Calculated properties

Formula & Symmetry & System & Method & Remark & Result \\
\hline
SrMnPdAs2 & I-4m2 & (100) surface, 6.2 Å film & hybrid DFT (HSE06) & - & net magnetic moment μ 0.80 Bohr magnetons per atom \\
Ba$_2$Pt$_4$AsP & No. 22 & - & hybrid DFT (HSE06) & - & DOS near E$_F$ (about ±0.4 eV) 0.269 states/eV per atom; mixing energy relative to BaPt$_2$P and BaPt$_2$As in the I41/amd structure -7.766 meV per atom \\
Ti$_3$CuGa$_3$ & No. 12 & (100) surface, 9.8 Å thick film & DFT (r2SCAN) & - & average distance from each atom to its closest neighbor 2.543 Å; film thickness (nucleus to nucleus) 9.474 Å; shortest interatomic distance 2.394 Å \\
TiCo$_3$ & No. 12 & substitutional hafnium on the titanium site (site 1 of 2), sublattice concentration 1/9 & DFT (PBEsol) & - & substitutional energy 0.33 eV \\
Hf$_5$Ti$_2$C$_7$ & No. 2 & substitutional sodium on the hafnium site (site 3 of 3), sublattice concentration 1/10 & MS-PBEl & - & DOS near E$_F$ (about ±0.4 eV) 0.259 states/eV per atom \\
TaPO$_5$ & No. 129 & neutral tantalum vacancy, 28-atom supercell & DFT (PBEsol) & doubtful: differences from other cells or methods may come from unequal k-meshes, smearings or other settings & largest on-site spin moment 1.402 μB \\
LiUFe$_4$P$_4$ & No. 65 & - & DFT (r2SCAN) & - & modulus of rigidity (Hill average) 107.5 GPa; Hill-averaged Young's modulus 268.1 GPa; highest phonon frequency at q = 0 for the cell used in the calculation 458.2 1/cm; ν$_{VRH}$ 0.247; polycrystalline longitudinal sound velocity 6.479 km s⁻¹; transverse elastic wave velocity in the polycrystal 3.756 km s⁻¹ \\
fluorite-type PtAl$_2$ & No. 225 & substitutional mercury on the aluminum site, sublattice concentration 1/16 & BEEF-vdW & - & DOS near E$_F$ (about ±0.4 eV) 0.392 states/eV per atom \\
K$_3$ReH$_6$ & No. 225 & (110) surface, 6.0 Å thick film & MACE-MPA-0 (machine-learned potential) & - & surface energy per unit area 0.27 J m⁻² \\
Rb$_2$LiRhBr$_6$ & No. 164 & (10$\bar{1}$0) surface, 18.9 Å thick film & TM & - & IP 5.28 eV \\
LaRhGa & No. 129 & (100) surface, 4.3 Å thick film & HSE12s & - & calculated electronic band gap 0.00 eV \\
Cr$_2$Fe$_5$ & No. 139 & (001) surface, 9.6 Å thick film & DFT (PBEsol) & - & net magnetic moment μ 1.98 Bohr magnetons per atom \\
HfZrCr$_4$ & No. 216 & substitutional molybdenum on the chromium site, sublattice concentration 1/16 & DFT (LDA) & - & DOS near E$_F$ (about ±0.4 eV) 0.795 states/eV per atom \\
PtSeTe & No. 156 & (11$\bar{2}$0) surface, 9.9 Å thick film & DFT (PBEsol) & - & DOS near E$_F$ (about ±0.2 eV) 0.310 states/eV per atom \\
In$_2$Ga$_2$PSb$_3$ & No. 156 & (11$\bar{2}$0) surface, 6.5 Å thick film & DFT (PBEsol) & - & CBM depth below vacuum 4.42 eV \\
Cs$_2$CrF$_6$ & No. 225 & (110) surface, 9.4 Å thick film & hybrid DFT (HSE06) & - & net magnetic moment μ 0.22 Bohr magnetons per atom \\
YPdAs & - & thin film exposing the (100) face, ~14 Å thick, indexed on the ordered crystal's axes, outermost Y replaced by Lu & DFT (PBEsol) & - & WF 2.75 eV \\
Sc$_4$ZrPd$_5$ & No. 123 & substitutional magnesium on the scandium site (site 2 of 2), with 25% magnesium & DFT (r2SCAN) & - & DOS near E$_F$ (about ±0.4 eV) 0.656 states/eV per atom \\
ZrRh6Ge4 & P-6m2 & neutral Ge vacancy (9-fold site), 33-atom cell, from the pure elements & MACE-MPA-0 (machine-learned potential) & - & defect formation enthalpy ΔH$_f$ 3.08 eV \\
Zn$_2$GeSiAs$_4$ & No. 121 & - & DFT (r2SCAN) & - & unit cell dimension a 5.569 Å; lattice constant c 11.33 Å \\
Ta$_3$V$_3$Rh$_2$ & No. 155 & (10$\bar{1}$0) surface, 6.0 Å thick film & DFT (r2SCAN) & - & surface energy per unit area 2.99 J m⁻² \\
Ti$_3$Ni$_4$As$_4$ & No. 121 & - & hybrid DFT (HSE06) & - & calculated largest gap near E$_F$ 1.107 eV; calculated highest occupied to lowest unoccupied eigenvalue gap 1.107 eV \\
ScMnPt$_2$ & No. 139 & (100) surface, 8.2 Å thick film & DFT (r2SCAN) & - & DOS near E$_F$ (about ±0.2 eV) 0.540 states/eV per atom; spin polarization P close to the Fermi level -5.00 %; largest on-site spin moment 4.511 μB \\
Zr5Pb3P & P63/mcm & neutral Zr vacancy (8-fold site), 36-atom cell, from the pure elements & DFT (r2SCAN) & - & defect formation enthalpy ΔH$_f$ 1.96 eV \\